Calculated properties

compound	symmetry	case	lab value	functional	strong-absorption edge at α = 10 × 10⁴ cm⁻¹ [eV]	reflectance at 589 nm [%]	refractive index n (λ = 589 nm)	extinction coefficient k at 589 nm	refractive index n (λ = 193 nm)	extinction coefficient k at 193 nm
Zn₅SeTe₄	I4̄, tetragonal	in the unit cell of Zn₅STe₄	-	evGW0@r2SCAN	3.662	22.46	2.802	0.000	2.037	2.563
Sc₄P₂SbAsO₁₆	Immm, orthorhombic	-2.4% strain applied along the [010] axis	-	DFT-HSE06	5.898	10.90	1.986	0.000	2.545	0.244
Al₂SeSCl₂	Pm, monoclinic	+2.4% uniaxial deformation along [010], cell otherwise fixed	-	r2SCAN+D4	4.846	11.95	2.057	0.000	2.514	1.613
LiBa₄Bi₃O₁₂	Im3̄m, cubic	in the unit cell of LiBa₄Ta₃O₁₂	-	evGW@r2SCAN	4.173	12.95	2.124	0.000	2.143	0.457
NaCuSe	Cmme, orthorhombic	-	-	TM	2.832	21.44	2.725	0.004	1.424	1.417
In₂Ga₂Al₃Sb₇	R3m, rhombohedral	-	-	TASK	2.184	34.02	3.756	0.386	1.154	2.545
Al₃GaO₄	C2, monoclinic	biaxially strained by +1% in the (001) plane	-	DFT-PBEsol	2.593	17.47	2.436	0.000	2.092	0.854
Ba₂CdSe₂F₂	P4̄m2, tetragonal	-	-	DFT-HSE06	3.888	13.89	2.188	0.000	2.210	1.539
CuGaTe₂	P4̄m2, tetragonal	-	CuGaTe2 (chalcopyrite, I-42d): refractive index = 3.3	DFT-r2SCAN	1.351	30.23	3.199	0.841	1.943	2.111
SnZnGe₂O₆	R3, rhombohedral	-	-	rev-vdW-DF2	3.254	15.12	2.272	0.000	1.770	0.998
La2PbI2	R-3m	-0.5% biaxial strain in the (001) plane	-	r2SCAN+D3(BJ)	0.736	24.53	2.601	0.905	1.554	1.778
chalcopyrite CdGeP₂	-	biaxially strained by +2.4% in the (110) plane	unstrained CdGeP2 (chalcopyrite, I-42d): refractive index = 3.15 (at 10600 nm)	LAK	2.103	37.33	4.084	0.469	1.534	2.378
Sr₂BiSbO₆	R3̄, rhombohedral	-	-	B3PW91	4.498	12.45	2.090	0.000	2.289	1.100
H₂Ca₂O₃	P3̄m1, trigonal	+1.6% uniaxial deformation along [112̄0], cell otherwise fixed	-	DFT-HSE06	6.665	6.197	1.663	0.000	2.012	0.102
AuAlSnSe4	C2	C2 order	-	B1WC	1.444	29.03	3.106	0.803	2.125	2.028
cinnabar-type HgSe	P3₂21, trigonal	-	HgSe (F-43m): refractive index = 3.46 (at 589 nm)	evGW@r2SCAN	2.895	30.02	3.417	0.142	1.462	2.136
zircon ScVO₄	-	-2.4% strain applied along the [001] axis	-	DFT-r2SCAN	3.969	16.74	2.385	0.000	2.460	1.451
CoGaO₃	P6₃/mmc, hexagonal	-	-	DFT-HSE06	4.287	14.85	2.254	0.000	2.289	1.544
In₂TaNbO₈	P2, monoclinic	-	-	OFR2	3.931	16.95	2.400	0.000	1.882	1.384
Zn₂Cd₂S₃Se	Pmm2, orthorhombic	-	-	DFT-r2SCAN	3.343	20.83	2.656	0.230	2.229	2.087
Ga₄Al₄P₅As₃	Pmm2, orthorhombic	P = 4 GPa	-	DFT-r2SCAN	3.185	28.63	3.301	0.040	1.741	2.949
Na₅InF₈	I4̄, tetragonal	-	-	DFT-HSE06	7.771	2.341	1.361	0.000	1.465	0.000
wurtzite-derived Mg₂PN₃	-	-0.75% strain applied along the [001] axis	-	N12	5.229	12.68	2.106	0.000	2.748	0.858
CuAlS₂	R3m, rhombohedral	-	CuAlS2 (chalcopyrite, I-42d): refractive index = 2.4	r2SCAN50	6.242	15.00	2.264	0.000	2.979	0.173